DFT results

According to PBE+D3(BJ), Hf2ZrS3Se3 (space group Cm) has a lowest optical phonon at the zone centre (negative if imaginary) of 53.60 cm⁻¹.

According to MACE-MPA-0 (machine-learned potential), CHfNZr (space group Pmn2_1, no. 31) has a lowest optical phonon at the zone centre (negative if imaginary) of 124.5 cm⁻¹.

At the PET-OMat-S (machine-learned potential) level, Hf2TiCN2 (space group Imm2) shows a lowest optical phonon at the zone centre (negative if imaginary) of 135.0 cm⁻¹.

At the PET-OMAD-S+D3(BJ) (machine-learned potential) level, YSc2N3 (space group I4/mmm) shows a lowest optical phonon at the zone centre (negative if imaginary) of 182.9 cm⁻¹.

According to DFT-PBEsol, AlGaIn3P5 (space group R3m, no. 160) has a lowest optical phonon at the zone centre (negative if imaginary) of 41.53 cm⁻¹.

According to DFT-PBEsol, ordered In0.4Ga0.6Sb (space group Imm2, no. 44) has a lowest optical phonon at the zone centre (negative if imaginary) of 31.41 cm⁻¹.

At the MACE-MPA-0 (machine-learned potential) level, FeNiPd (space group Imm2, no. 44) shows a lowest optical phonon at the zone centre (negative if imaginary) of 139.7 cm⁻¹.

At the DFT-PBEsol level, In2PSb (space group P3m1) shows a lowest optical phonon at the zone centre (negative if imaginary) of 32.51 cm⁻¹.

According to MACE-MPA-0 (machine-learned potential), LiNaSe4Y2 (space group C2/m, no. 12) has a lowest optical phonon at the zone centre (negative if imaginary) of 75.40 cm⁻¹.

At the DFT-PBEsol level, CoCuGe2 (space group Pmn2_1, no. 31) shows a lowest optical phonon at the zone centre (negative if imaginary) of 92.74 cm⁻¹.

According to SevenNet-0 (machine-learned potential), Pd3PtTe4 (space group P-3m1) has a lowest optical phonon at the zone centre (negative if imaginary) of 18.87 cm⁻¹.

At the DFT-PBEsol level, Pb3S2Se (space group P-3m1) shows a lowest optical phonon at the zone centre (negative if imaginary) of 45.40 cm⁻¹.

At the DFT (LDA) level, Al2AsIn3P4 (space group R3m, no. 160) shows a lowest optical phonon at the zone centre (negative if imaginary) of 38.42 cm⁻¹.

At the DFT-PBE level, Na2Au3 (space group Immm) shows a lowest optical phonon at the zone centre (negative if imaginary) of 37.56 cm⁻¹.

According to MACE-MPA-0 (machine-learned potential), AlCo2Cu (space group C2/c, no. 15) has a lowest optical phonon at the zone centre (negative if imaginary) of 98.11 cm⁻¹.

According to MACE-MPA-0 (machine-learned potential), Al2Au2EuK (space group Cm, no. 8) has a lowest optical phonon at the zone centre (negative if imaginary) of 48.75 cm⁻¹.

At the PET-OMAD-S (machine-learned potential) level, HfZrNbN3 (space group Imm2) shows a lowest optical phonon at the zone centre (negative if imaginary) of 119.0 cm⁻¹.

According to MACE-MPA-0 (machine-learned potential), Ti4NbRu5 (space group P4/m) has a lowest optical phonon at the zone centre (negative if imaginary) of 118.1 cm⁻¹.

According to SevenNet-0 (machine-learned potential), Mo2NbTaW2 (space group Amm2, no. 38) has a lowest optical phonon at the zone centre (negative if imaginary) of 64.87 cm⁻¹.

At the DFT-PBEsol level, YNbO4 (space group P2/c) shows a lowest optical phonon at the zone centre (negative if imaginary) of 143.4 cm⁻¹.

At the PET-OMat-S+D3(BJ) (machine-learned potential) level, ordered Ga0.8Al0.2As (space group I-4, no. 82) shows a lowest optical phonon at the zone centre (negative if imaginary) of 84.05 cm⁻¹.

At the PET-OMAD-S (machine-learned potential) level, Ta2NbC3 (space group Immm) shows a lowest optical phonon at the zone centre (negative if imaginary) of 90.91 cm⁻¹.

According to DFT-PBEsol, AlIn4P3Sb2 (space group R3m, no. 160) has a lowest optical phonon at the zone centre (negative if imaginary) of 28.33 cm⁻¹.

At the SevenNet-l3i5 (machine-learned potential) level, Au3CuSn4 (space group C2/m, no. 12) shows a lowest optical phonon at the zone centre (negative if imaginary) of 31.08 cm⁻¹.

According to DFT-r2SCAN, O2SrZr (space group R3m, no. 160) has a lowest optical phonon at the zone centre (negative if imaginary) of 93.95 cm⁻¹.

According to DFT-PBE, CdMg2O4Zn (space group R3m, no. 160) has a lowest optical phonon at the zone centre (negative if imaginary) of 92.40 cm⁻¹.

According to PBE+D3(BJ), BrPTi (space group Pmmn, no. 59) has a lowest optical phonon at the zone centre (negative if imaginary) of 74.67 cm⁻¹.

At the PET-OMat-S (machine-learned potential) level, N6NbTa5 (space group P-62m, no. 189) shows a lowest optical phonon at the zone centre (negative if imaginary) of 152.2 cm⁻¹.

At the SevenNet-0+D3(BJ) (machine-learned potential) level, ordered InSe0.5S0.5 (space group R3m, no. 160) shows a lowest optical phonon at the zone centre (negative if imaginary) of 29.79 cm⁻¹.

At the PET-OMat-S (machine-learned potential) level, Si4VW (space group Cmmm, no. 65) shows a lowest optical phonon at the zone centre (negative if imaginary) of 174.5 cm⁻¹.

According to PBE+D3(BJ), MoNbSe4 (space group Pmmn, no. 59) has a lowest optical phonon at the zone centre (negative if imaginary) of 25.02 cm⁻¹.

According to PET-MAD-S 1.6 (machine-learned potential), Al4CuPt (space group R-3m, no. 166) has a lowest optical phonon at the zone centre (negative if imaginary) of 96.10 cm⁻¹.